Relaxed structures from a DFT study of these cases, among others:
- the reaction HF(g) → HF(surface, split or whole) on hydroxylated wurtzite ZnO(0001), with 5.6 bridging OH per nm², after adsorbing 0.9 HF per nm²
- the removal of one surface atom as H2O(g) on hydroxylated wurtzite ZnO(0001), with 5.6 bridging OH per nm², after adsorbing 0.9 HF per nm²
- the reaction HF(g) → HF(surface, split or whole) on hydroxylated wurtzite ZnO(0001), with 5.6 bridging OH per nm², after adsorbing 1.8 HF per nm²
- the removal of one surface atom as ZnF2(g) on hydroxylated wurtzite ZnO(0001), with 5.6 bridging OH per nm², after adsorbing 1.8 HF per nm²
- the removal of one surface atom as H2O(g) on hydroxylated wurtzite ZnO(0001), with 5.6 bridging OH per nm², after adsorbing 1.8 HF per nm²
- the reaction HF(g) → HF(surface, split or whole) on hydroxylated wurtzite ZnO(0001), with 5.6 bridging OH per nm², after adsorbing 3.7 HF per nm²
- the removal of one surface atom as ZnF2(g) on hydroxylated wurtzite ZnO(0001), with 5.6 bridging OH per nm², after adsorbing 3.7 HF per nm²
- the removal of one surface atom as H2O(g) on hydroxylated wurtzite ZnO(0001), with 5.6 bridging OH per nm², after adsorbing 3.7 HF per nm²

They can include metastable forms and reference structures, such as a clean host or a free molecule. Learned potentials proposed many of the starting structures, and made any amorphous part.

The surface at one coverage (FH13O54Zn48), relaxed in r2SCAN+rVV10 with the first 54 atoms held:
116
Lattice="11.174 0 0 -5.587 9.677 0 0 0 31" pbc="T T F"
H 0.863 1.576 2
H 6.45 1.576 2
H 0.863 4.802 2
H 6.45 4.801 2
H 0.863 8.027 2
H 6.45 8.027 2
O 0.86 1.577 2.964
O 6.447 1.577 2.964
O 3.672 3.197 2.997
O 9.259 3.197 2.997
O 0.86 4.803 2.964
O 6.447 4.803 2.964
O -1.915 6.423 2.997
O 3.672 6.423 2.997
O 0.86 8.028 2.964
O 6.447 8.029 2.964
O -1.915 9.648 2.997
O 3.672 9.649 2.997
Zn 4.475 1.585 3.592
Zn 10.062 1.585 3.592
Zn 1.898 3.19 3.626
Zn 7.486 3.19 3.626
Zn -1.112 4.81 3.592
Zn 4.475 4.81 3.592
Zn -3.689 6.416 3.626
Zn 1.899 6.416 3.626
Zn -1.112 8.036 3.592
Zn 4.475 8.036 3.592
Zn -3.689 9.642 3.626
Zn 1.898 9.642 3.626
O 4.606 1.587 5.586
O 10.193 1.587 5.586
O 1.751 3.179 5.559
O 7.339 3.179 5.559
O -0.981 4.812 5.586
O 4.606 4.812 5.586
O 1.752 6.405 5.559
O 7.339 6.405 5.559
O -0.981 8.038 5.586
O 4.606 8.038 5.586
O -3.836 9.63 5.559
O 1.751 9.63 5.559
Zn 3.638 3.2 6.166
Zn 9.225 3.2 6.166
Zn -1.949 6.425 6.166
Zn 3.638 6.425 6.166
Zn -1.949 9.651 6.166
Zn 3.638 9.651 6.166
Zn 0.864 1.565 6.272
Zn 6.451 1.565 6.272
Zn 0.864 4.791 6.272
Zn 6.451 4.79 6.272
Zn 0.864 8.016 6.272
Zn 6.451 8.016 6.272
O 3.587 3.25 8.137
O 9.173 3.155 8.149
O 3.619 6.403 8.126
O 3.602 9.608 8.122
O -1.945 9.659 8.135
O 0.842 1.568 8.224
O 6.48 1.576 8.223
O 0.823 4.763 8.193
O -1.973 6.45 8.156
O 0.871 8.01 8.207
O 6.505 8.048 8.232
O 6.468 4.813 8.266
Zn 4.561 1.631 8.672
Zn -1.064 4.792 8.712
Zn 4.58 8.016 8.699
Zn 10.117 1.533 8.771
Zn 4.562 4.825 8.821
Zn 1.772 6.367 8.824
Zn -1.004 8.054 8.787
Zn 1.83 0.008 8.896
Zn 1.759 3.184 8.906
Zn 7.368 3.183 8.95
Zn 7.392 6.432 8.942
Zn 1.792 9.612 8.899
O 4.562 1.76 10.591
O -1.173 4.768 10.645
O 4.667 7.933 10.625
O 10.021 1.408 10.712
O -0.945 8.12 10.746
O 4.563 4.883 10.792
O 1.734 6.223 10.752
O 1.929 0.093 10.887
O 1.7 3.165 10.87
O 1.757 9.573 10.861
O 7.347 3.154 10.987
O -3.738 6.514 10.984
Zn 3.577 3.274 11.334
Zn -1.798 6.474 11.349
Zn -4.732 8.198 11.338
Zn 3.831 0.105 11.352
Zn 6.34 1.485 11.382
Zn 9.279 3.097 11.351
Zn 3.585 6.471 11.355
Zn 0.656 1.562 11.547
Zn 0.621 4.734 11.526
Zn 6.422 4.863 11.53
Zn 0.923 7.854 11.549
Zn 3.673 9.419 11.487
O -0.312 3.106 12.685
O -0.208 6.39 12.691
O 2.832 7.875 12.676
F 5.547 9.52 12.689
O 5.113 0.69 12.869
O 3.997 3.138 13.305
H 4.408 2.247 13.388
O 5.822 4.898 13.354
H 5.434 0.079 13.539
H 4.751 3.826 13.458
H -0.382 3.032 13.641
H -0.274 6.323 13.647
H 3.049 7.808 13.611
H 6.455 4.982 14.069

The surface at one coverage (F2H14O54Zn48), relaxed in r2SCAN+rVV10 with the first 54 atoms held:
118
Lattice="11.174 0 0 -5.587 9.677 0 0 0 31" pbc="T T F"
H 0.863 1.576 2
H 6.45 1.576 2
H 0.863 4.802 2
H 6.45 4.801 2
H 0.863 8.027 2
H 6.45 8.027 2
O 0.86 1.577 2.964
O 6.447 1.577 2.964
O 3.672 3.197 2.997
O 9.259 3.197 2.997
O 0.86 4.803 2.964
O 6.447 4.803 2.964
O -1.915 6.423 2.997
O 3.672 6.423 2.997
O 0.86 8.028 2.964
O 6.447 8.029 2.964
O -1.915 9.648 2.997
O 3.672 9.649 2.997
Zn 4.475 1.585 3.592
Zn 10.062 1.585 3.592
Zn 1.898 3.19 3.626
Zn 7.486 3.19 3.626
Zn -1.112 4.81 3.592
Zn 4.475 4.81 3.592
Zn -3.689 6.416 3.626
Zn 1.899 6.416 3.626
Zn -1.112 8.036 3.592
Zn 4.475 8.036 3.592
Zn -3.689 9.642 3.626
Zn 1.898 9.642 3.626
O 4.606 1.587 5.586
O 10.193 1.587 5.586
O 1.751 3.179 5.559
O 7.339 3.179 5.559
O -0.981 4.812 5.586
O 4.606 4.812 5.586
O 1.752 6.405 5.559
O 7.339 6.405 5.559
O -0.981 8.038 5.586
O 4.606 8.038 5.586
O -3.836 9.63 5.559
O 1.751 9.63 5.559
Zn 3.638 3.2 6.166
Zn 9.225 3.2 6.166
Zn -1.949 6.425 6.166
Zn 3.638 6.425 6.166
Zn -1.949 9.651 6.166
Zn 3.638 9.651 6.166
Zn 0.864 1.565 6.272
Zn 6.451 1.565 6.272
Zn 0.864 4.791 6.272
Zn 6.451 4.79 6.272
Zn 0.864 8.016 6.272
Zn 6.451 8.016 6.272
O 9.208 3.219 8.131
O 3.65 6.391 8.14
O -1.984 6.456 8.119
O -1.972 9.667 8.133
O 0.832 1.621 8.187
O 3.61 3.161 8.167
O 0.833 4.808 8.208
O 6.48 4.806 8.229
O 0.906 8.021 8.227
O 6.445 8.048 8.209
O 3.608 9.594 8.164
O 6.458 1.539 8.261
Zn 10.12 1.571 8.708
Zn -1.013 8.047 8.71
Zn 1.761 0.011 8.819
Zn 4.559 1.561 8.83
Zn 4.576 4.775 8.755
Zn -1.056 4.855 8.78
Zn 4.577 7.994 8.821
Zn 1.752 3.206 8.896
Zn 7.393 3.175 8.864
Zn 1.817 6.377 8.858
Zn 7.387 6.458 8.897
Zn 1.807 9.612 8.964
O 10.023 1.563 10.633
O -0.948 8.133 10.634
O 1.714 0.175 10.742
O 4.638 4.68 10.713
O -1.165 4.963 10.712
O 4.565 1.513 10.834
O 1.868 6.303 10.814
O 4.626 7.9 10.784
O 1.697 3.249 10.855
O 7.423 3.158 10.856
O 7.357 6.515 10.857
O 1.825 9.554 11.038
Zn 3.572 3.143 11.295
Zn -1.854 3.246 11.321
Zn 6.504 4.839 11.289
Zn -2.037 9.59 11.33
Zn 3.725 6.288 11.4
Zn 0.829 7.862 11.38
Zn 3.788 9.565 11.386
Zn 6.437 1.558 11.471
Zn 0.629 1.66 11.538
Zn -1.912 6.636 11.546
Zn 0.644 4.839 11.57
Zn -4.675 8.218 11.578
O -0.302 3.224 12.678
O -0.063 6.524 12.699
O -2.801 8.23 12.687
O 5.377 9.659 12.704
F 6.09 2.148 13.31
O 3.662 3.174 13.34
O 6.452 4.766 13.336
F 4.016 5.8 13.283
H 4.542 2.756 13.509
H 6.364 3.795 13.502
H 3.75 4.142 13.518
H 5.575 5.182 13.522
H -0.414 3.198 13.632
H -2.728 8.313 13.642
H -0.002 6.583 13.656
H 5.288 9.628 13.66

The surface at one coverage (F4H16O54Zn48), relaxed in r2SCAN+rVV10 with the first 54 atoms held:
122
Lattice="11.174 0 0 -5.587 9.677 0 0 0 31" pbc="T T F"
H 0.863 1.576 2
H 6.45 1.576 2
H 0.863 4.802 2
H 6.45 4.801 2
H 0.863 8.027 2
H 6.45 8.027 2
O 0.86 1.577 2.964
O 6.447 1.577 2.964
O 3.672 3.197 2.997
O 9.259 3.197 2.997
O 0.86 4.803 2.964
O 6.447 4.803 2.964
O -1.915 6.423 2.997
O 3.672 6.423 2.997
O 0.86 8.028 2.964
O 6.447 8.029 2.964
O -1.915 9.648 2.997
O 3.672 9.649 2.997
Zn 4.475 1.585 3.592
Zn 10.062 1.585 3.592
Zn 1.898 3.19 3.626
Zn 7.486 3.19 3.626
Zn -1.112 4.81 3.592
Zn 4.475 4.81 3.592
Zn -3.689 6.416 3.626
Zn 1.899 6.416 3.626
Zn -1.112 8.036 3.592
Zn 4.475 8.036 3.592
Zn -3.689 9.642 3.626
Zn 1.898 9.642 3.626
O 4.606 1.587 5.586
O 10.193 1.587 5.586
O 1.751 3.179 5.559
O 7.339 3.179 5.559
O -0.981 4.812 5.586
O 4.606 4.812 5.586
O 1.752 6.405 5.559
O 7.339 6.405 5.559
O -0.981 8.038 5.586
O 4.606 8.038 5.586
O -3.836 9.63 5.559
O 1.751 9.63 5.559
Zn 3.638 3.2 6.166
Zn 9.225 3.2 6.166
Zn -1.949 6.425 6.166
Zn 3.638 6.425 6.166
Zn -1.949 9.651 6.166
Zn 3.638 9.651 6.166
Zn 0.864 1.565 6.272
Zn 6.451 1.565 6.272
Zn 0.864 4.791 6.272
Zn 6.451 4.79 6.272
Zn 0.864 8.016 6.272
Zn 6.451 8.016 6.272
O 3.578 3.229 8.141
O 9.172 3.215 8.15
O -1.937 6.439 8.148
O 3.625 6.442 8.138
O -1.947 9.635 8.136
O 3.617 9.635 8.122
O 0.864 1.536 8.226
O 6.471 1.556 8.223
O 0.841 4.769 8.225
O 6.422 4.774 8.231
O 0.889 8.041 8.211
O 6.492 8.039 8.21
Zn 4.554 1.605 8.687
Zn 10.119 1.578 8.736
Zn 4.591 8.055 8.746
Zn -1.047 4.809 8.799
Zn 4.527 4.828 8.794
Zn 1.776 6.403 8.831
Zn 7.386 6.396 8.815
Zn -0.985 8.049 8.808
Zn 1.755 3.154 8.899
Zn 7.354 3.169 8.917
Zn -3.749 9.633 8.914
Zn 1.825 9.627 8.931
O 4.514 1.698 10.605
O 10.053 1.596 10.652
O 4.713 8.063 10.678
O -1.09 4.828 10.774
O 4.462 4.889 10.768
O 1.751 6.344 10.779
O 7.383 6.358 10.771
O -0.894 8.071 10.759
O 1.672 3.08 10.901
O 7.272 3.149 10.936
O -3.658 9.625 10.917
O 1.858 9.645 10.905
Zn 3.572 3.234 11.343
Zn -1.916 6.497 11.338
Zn 3.629 6.559 11.338
Zn 3.84 0.022 11.438
Zn 0.696 1.431 11.426
Zn 6.312 1.483 11.408
Zn 9.191 3.182 11.371
Zn 0.788 4.771 11.404
Zn 6.346 4.821 11.4
Zn 6.504 8.008 11.399
Zn 0.985 7.998 11.573
Zn 3.763 9.574 11.596
F 3.043 7.879 12.702
O 10.767 0.621 12.91
O 5.133 0.696 12.887
F 5.831 5.098 13.244
F -2.163 7.194 13.154
O -1.415 3.082 13.306
O 4.084 3.134 13.289
F 0.522 4.842 13.301
H -1.019 2.182 13.428
H 4.521 2.254 13.408
O 0.348 7.509 13.438
O 6.509 7.625 13.396
H -0.702 3.75 13.481
H 4.742 3.848 13.479
H 6.129 6.719 13.52
H -0.642 7.426 13.457
H -3.693 7.482 13.533
H 5.533 9.657 13.54
H 5.484 0.092 13.553
H 0.649 6.596 13.636

The surface at one coverage (F6H18O54Zn48), relaxed in r2SCAN+rVV10 with the first 54 atoms held:
126
Lattice="11.174 0 0 -5.587 9.677 0 0 0 31" pbc="T T F"
H 0.863 1.576 2
H 6.45 1.576 2
H 0.863 4.802 2
H 6.45 4.801 2
H 0.863 8.027 2
H 6.45 8.027 2
O 0.86 1.577 2.964
O 6.447 1.577 2.964
O 3.672 3.197 2.997
O 9.259 3.197 2.997
O 0.86 4.803 2.964
O 6.447 4.803 2.964
O -1.915 6.423 2.997
O 3.672 6.423 2.997
O 0.86 8.028 2.964
O 6.447 8.029 2.964
O -1.915 9.648 2.997
O 3.672 9.649 2.997
Zn 4.475 1.585 3.592
Zn 10.062 1.585 3.592
Zn 1.898 3.19 3.626
Zn 7.486 3.19 3.626
Zn -1.112 4.81 3.592
Zn 4.475 4.81 3.592
Zn -3.689 6.416 3.626
Zn 1.899 6.416 3.626
Zn -1.112 8.036 3.592
Zn 4.475 8.036 3.592
Zn -3.689 9.642 3.626
Zn 1.898 9.642 3.626
O 4.606 1.587 5.586
O 10.193 1.587 5.586
O 1.751 3.179 5.559
O 7.339 3.179 5.559
O -0.981 4.812 5.586
O 4.606 4.812 5.586
O 1.752 6.405 5.559
O 7.339 6.405 5.559
O -0.981 8.038 5.586
O 4.606 8.038 5.586
O -3.836 9.63 5.559
O 1.751 9.63 5.559
Zn 3.638 3.2 6.166
Zn 9.225 3.2 6.166
Zn -1.949 6.425 6.166
Zn 3.638 6.425 6.166
Zn -1.949 9.651 6.166
Zn 3.638 9.651 6.166
Zn 0.864 1.565 6.272
Zn 6.451 1.565 6.272
Zn 0.864 4.791 6.272
Zn 6.451 4.79 6.272
Zn 0.864 8.016 6.272
Zn 6.451 8.016 6.272
O 3.637 3.196 8.131
O 9.224 3.196 8.131
O -1.964 6.423 8.149
O 3.623 6.423 8.149
O 0.856 1.556 8.218
O 6.443 1.556 8.218
O 0.871 4.809 8.209
O 6.458 4.809 8.209
O 0.861 8.023 8.225
O 6.448 8.023 8.225
O -1.968 9.648 8.15
O 3.619 9.648 8.15
Zn 4.551 1.585 8.791
Zn 10.138 1.585 8.791
Zn 1.797 3.183 8.821
Zn 7.384 3.183 8.821
Zn -1.02 4.809 8.773
Zn 4.567 4.809 8.773
Zn -1.031 8.037 8.794
Zn 4.556 8.037 8.794
Zn 1.795 6.413 8.882
Zn 7.382 6.413 8.882
Zn -3.794 9.63 8.883
Zn 1.794 9.63 8.883
O 4.548 1.61 10.749
O 10.135 1.61 10.75
O -0.991 4.803 10.72
O 4.596 4.803 10.72
O -1.035 8.047 10.749
O 4.552 8.047 10.749
O 1.796 3.169 10.765
O 7.383 3.169 10.765
O 1.782 6.412 10.864
O 7.37 6.412 10.864
O -3.814 9.627 10.87
O 1.773 9.627 10.87
Zn 0.83 1.591 11.389
Zn 6.416 1.59 11.389
Zn 3.655 3.214 11.403
Zn 9.241 3.214 11.403
Zn 0.833 4.779 11.429
Zn 6.42 4.78 11.428
Zn -1.918 6.417 11.399
Zn 3.669 6.417 11.399
Zn -1.936 9.66 11.44
Zn 3.651 9.66 11.441
Zn 0.817 8.014 11.465
Zn 6.404 8.014 11.465
F -1.429 6.173 13.229
F 4.157 6.175 13.229
F 4.183 0.14 13.266
F 9.77 0.14 13.266
O 0.576 1.782 13.349
O 6.163 1.785 13.349
O -2.101 3.686 13.336
O 3.486 3.686 13.336
F 0.938 4.328 13.287
F 6.525 4.33 13.287
O 0.418 7.958 13.412
O 6.005 7.956 13.412
H 2.529 3.869 13.508
H 8.116 3.869 13.509
H -1.675 4.574 13.47
H 3.912 4.574 13.47
H 5.433 7.159 13.549
H -0.278 1.342 13.571
H 5.31 1.345 13.573
H 0.54 2.744 13.566
H 6.128 2.747 13.564
H -0.152 7.16 13.551
H -0.226 8.696 13.558
H 5.363 8.695 13.56

The surface at one coverage (F8H20O54Zn48), relaxed in r2SCAN+rVV10 with the first 54 atoms held:
130
Lattice="11.174 0 0 -5.587 9.677 0 0 0 31" pbc="T T F"
H 0.863 1.576 2
H 6.45 1.576 2
H 0.863 4.802 2
H 6.45 4.801 2
H 0.863 8.027 2
H 6.45 8.027 2
O 0.86 1.577 2.964
O 6.447 1.577 2.964
O 3.672 3.197 2.997
O 9.259 3.197 2.997
O 0.86 4.803 2.964
O 6.447 4.803 2.964
O -1.915 6.423 2.997
O 3.672 6.423 2.997
O 0.86 8.028 2.964
O 6.447 8.029 2.964
O -1.915 9.648 2.997
O 3.672 9.649 2.997
Zn 4.475 1.585 3.592
Zn 10.062 1.585 3.592
Zn 1.898 3.19 3.626
Zn 7.486 3.19 3.626
Zn -1.112 4.81 3.592
Zn 4.475 4.81 3.592
Zn -3.689 6.416 3.626
Zn 1.899 6.416 3.626
Zn -1.112 8.036 3.592
Zn 4.475 8.036 3.592
Zn -3.689 9.642 3.626
Zn 1.898 9.642 3.626
O 4.606 1.587 5.586
O 10.193 1.587 5.586
O 1.751 3.179 5.559
O 7.339 3.179 5.559
O -0.981 4.812 5.586
O 4.606 4.812 5.586
O 1.752 6.405 5.559
O 7.339 6.405 5.559
O -0.981 8.038 5.586
O 4.606 8.038 5.586
O -3.836 9.63 5.559
O 1.751 9.63 5.559
Zn 3.638 3.2 6.166
Zn 9.225 3.2 6.166
Zn -1.949 6.425 6.166
Zn 3.638 6.425 6.166
Zn -1.949 9.651 6.166
Zn 3.638 9.651 6.166
Zn 0.864 1.565 6.272
Zn 6.451 1.565 6.272
Zn 0.864 4.791 6.272
Zn 6.451 4.79 6.272
Zn 0.864 8.016 6.272
Zn 6.451 8.016 6.272
O 3.664 3.21 8.135
O 0.835 1.579 8.214
O 6.43 1.565 8.203
O 9.271 3.195 8.155
O 0.873 4.818 8.194
O 6.451 4.782 8.208
O -1.969 6.423 8.156
O 3.66 6.397 8.161
O 0.843 8.026 8.206
O 6.451 8.014 8.239
O -1.988 9.65 8.156
O 3.646 9.655 8.179
Zn 1.81 3.194 8.688
Zn 7.408 3.17 8.685
Zn 4.544 1.587 8.812
Zn -0.995 4.829 8.818
Zn -1.037 8.042 8.803
Zn 4.558 8.018 8.812
Zn 1.779 9.633 8.837
Zn 10.158 1.59 8.9
Zn 4.588 4.787 8.891
Zn 1.804 6.421 8.853
Zn 7.371 6.376 8.886
Zn -3.825 9.661 8.886
F 7.484 3.028 10.65
F 1.82 3.189 10.636
O 4.503 1.571 10.739
O -0.912 4.912 10.745
O 4.683 4.766 10.828
O 1.821 6.477 10.777
O 4.577 8.013 10.817
O -1.055 8.073 10.78
O 1.739 9.657 10.783
O 1.662 0.023 10.856
O 10.149 1.589 10.876
O 7.33 6.3 10.857
Zn 3.547 0.004 11.338
Zn -1.958 6.431 11.337
Zn 6.455 7.986 11.327
Zn 3.614 9.636 11.313
Zn 3.66 6.319 11.373
Zn 0.795 8.024 11.509
Zn 6.269 1.413 11.594
Zn -1.637 3.302 11.609
Zn 0.828 1.631 11.835
Zn 3.8 3.194 11.775
Zn 6.466 4.694 11.816
Zn 0.889 4.988 11.77
O 5.699 2.954 12.696
O 0.093 3.381 12.715
F 2.673 4.614 12.736
F 2.62 1.908 12.831
F 8.256 4.111 12.843
F 0.541 6.675 13.043
F 0.608 9.587 13.123
O -1.951 6.427 13.392
O -4.312 7.979 13.378
O -1.937 9.383 13.409
O 3.175 9.376 13.353
H 2.191 9.488 13.441
H -2.246 5.497 13.519
F 5.982 5.694 13.535
H -0.971 6.481 13.531
O 3.736 6.788 13.471
H 3.311 0.62 13.563
O 0.149 0.7 13.639
H 5.9 2.998 13.636
H 4.619 6.338 13.647
H 6.61 7.026 13.602
H -3.355 8.078 13.553
H 3.361 8.425 13.559
H -0.962 9.398 13.562
H 10.364 0.578 13.744
H 0.244 3.302 13.662
H 3.069 6.101 13.665
H -5.055 9.481 13.755
